- cubic PbTiO3 [Pm-3m], started as Pmmm: GGA-PBE energy per atom referenced to the P4mm structure 34.00 meV per atom
- PdAuSn8 [C222], +1% biaxial strain in the (001) plane: GGA-PBE longest Sn bond length in the first coordination shell 3.115 Å, out-of-plane strain normal to (001) -0.941 %
- PdCu7 [Pmm2]: EAM (force field) average volume per atom 12 Å3/atom
- tetragonal CaHfO2S [P4/mmm, tetragonal], at 3 GPa: GW (G₀W₀@PBEsol) computed bandgap 3.6 eV
- tetragonal SnSi2 [I4/mmm, tetragonal]: GFN1-xTB (tight binding) average volume per atom 17 Å3/atom
- hexagonal FeCo7 [P-6m2, hexagonal]: GGA-PBEsol DOS within ~0.2 eV of E_F 0.954 states/eV per atom, electron spin polarization in an energy window around E_F -59.57 %, largest local magnetic moment (spin contribution) 2.354 μ_B
- Ga3As2Sb [P3m1], +2.25% shear strain between [11-20] and [1-100]: SevenNet-0+D3(BJ) (machine-learned potential) elastic strain energy 0.857 meV per atom, stress in shear 0.497 GPa
- vanadium disulfide, freestanding sheet: RPBE largest local magnetic moment (spin contribution) 0.879 μ_B
- orthorhombic FeMnAsCl [Pmm2, orthorhombic]: GGA-PBEsol DOS within ~0.2 eV of E_F 0.617 states/eV per atom, ⟨v_F⟩ 2.683 10⁵ m/s, electron spin polarization in an energy window around E_F 35.89 %, largest local magnetic moment (spin contribution) 2.786 μ_B
- Sr3ZrRuO7 [I4mm]: SevenNet-0 (machine-learned potential) average volume per atom 15 Å3/atom
- hexagonal BiGaO3 [P6_3/mmc, hexagonal]: SevenNet-0 (machine-learned potential) bulk modulus B_0 143 GPa
- hexagonal VTaSe4 [P-6m2, hexagonal]: GGA-PBE DOS within ~0.2 eV of E_F 0.527 states/eV per atom, electron spin polarization in an energy window around E_F -9.78 %, largest local magnetic moment (spin contribution) 1.275 μ_B
- orthorhombic In2Ga3P4As [Imm2, orthorhombic]: GFN1-xTB (tight binding) average volume per atom 24 Å3/atom
- Ru2IrNi [P2/m], at 5 GPa: GGA-PBEsol average volume per atom 13 Å3/atom
- trigonal NbAlMo [P3m1, trigonal]: WC DOS within ~0.2 eV of E_F 0.547 states/eV per atom, ⟨v_F⟩ 4.089 10⁵ m/s
- tetragonal AgGaSeTe [P4mm, tetragonal]: GGA-PBEsol ⟨v_F⟩ 5.572 10⁵ m/s